{"compound": "cadmium aluminum oxide CdAl2O4", "space_group": "P-42m, no. 111", "method": "SevenNet-l3i5 (machine-learned potential)", "K0 [GPa]": 100}
{"compound": "Cu2ZnGeTe4", "space_group": "I-4", "system": "+1% uniaxial strain along [100]", "method": "PBEsol", "remark": "without LO-TO splitting", "maximum zone-center phonon frequency (no LO-TO splitting) [cm^-1]": 211}
{"compound": "Nb-Rh-Ni compound NbRhNi", "space_group": "P63/mmc, no. 194", "method": "HSE06", "ΔHf [eV atom⁻¹]": -0.4}
{"compound": "MoPdGa", "space_group": "P-6m2", "method": "r2SCAN", "density of electronic states g(E) within roughly 0.2 eV on either side of the Fermi level [states/eV per atom]": 1.192, "mean carrier speed at the Fermi energy [10⁵ m/s]": 2.502, "intraband plasma frequency ωp (isotropic average) [eV]": 4.660, "basal-plane Drude plasma energy ħω_p [eV]": 4.542, "Drude plasma frequency for light polarized along c [eV]": 4.889, "directionally averaged resistivity–mean free path product [10⁻¹⁶ Ω m²]": 8.277}